First-principles data

Compound & Space group & System & Method & Remark & Result \\
\hline
CoNi3Sn4 & P2/m & - & MACE-MPA-0 (machine-learned potential) & - & bulk modulus 109 GPa \\
HfSiCSn & P3m1 & - & PBEsol & - & density 7.914 g/cm³; mean distance to the nearest neighbour 2.229 Å; lattice constant a 3.221 Å; lattice constant c 23.62 Å; mean distance from the Hf site to its first shell of neighbours 2.863 Å \\
Sc2Ag5Al & R-3m & - & PET-OMat-S (machine-learned potential) & - & elastic constant C44 18.65 GPa \\
ZrZnP & P-62m & - & PBE+rVV10L & - & volume 16.1 Å³ per atom \\
CdHgSnS4 & I-4 & - & PET-OMat-S (machine-learned potential) & - & lowest optical phonon at the zone centre (negative if imaginary) 45.53 cm⁻¹ \\
HgGeTe2 & - & sheet, +2.4% biaxial strain in its plane & PBEsol & doubtful: the gap is so narrow that the bands may be crossed or inverted & calculated band gap 0.13 eV \\
WMoN & Imma & +3% shear strain between [100] and [001] & PBEsol & - & mean distance to the nearest neighbour 2.103 Å; shortest distance from W to its first shell of neighbours 2.099 Å; longest distance from W to its first shell of neighbours 2.112 Å \\
Ge & Ia-3 & -2% biaxial strain in the (111) plane & PBEsol & - & density of states within about 0.2 eV of the Fermi level 0.207 states/eV per atom; energy relative to the unstrained cell 7.287 meV/atom; mean in-plane stress, positive in tension -2.797 GPa \\
In2GaN3 & Cm & -1.5% biaxial strain in the (010) plane, other dimensions held & PBEsol & - & mean electron mass 0.05 electron masses \\
Mn3Ni2Si & Fd-3m & +1.5% biaxial strain in the (001) plane & r2SCAN+rVV10 & - & density of states within about 0.4 eV of the Fermi level 0.369 states/eV per atom; spin polarisation near the Fermi level 7.71 %; largest spin moment on one atom 3.639 μB \\
SnGeTe2 & Pmn21 & -2.25% biaxial strain in the (010) plane & rVV10 & - & lattice constant a 4.298 Å; lattice constant b 12.36 Å; lattice constant c 4.646 Å; density 6.007 g/cm³; mean distance to the nearest neighbour 2.924 Å; shortest distance from Te to its first shell of neighbours 2.817 Å \\
CaCuSe2 & P4/mmm & - & PBEsol & - & energy of formation -0.89 eV per atom \\
MoSTe & - & sheet, -1% uniaxial strain along a shortest lattice vector & PBEsol+D3(BJ) & doubtful & electron affinity 4.80 eV \\
Ti4GeSi7 & C2 & - & PBEsol & - & volume 14.0 Å³ per atom \\
MoW3 & Fm-3m & +2% biaxial strain in the (001) plane & PBE & doubtful: the k-mesh, or the interpolation on it, may be too coarse & density of states within about 0.2 eV of the Fermi level 0.519 states/eV per atom; mean Fermi velocity 5.492 10⁵ m/s \\
Ag2Mn3VO8 & R-3m & - & PET-OMat-S (machine-learned potential) & - & lowest optical phonon at the zone centre (negative if imaginary) -431.2 cm⁻¹ \\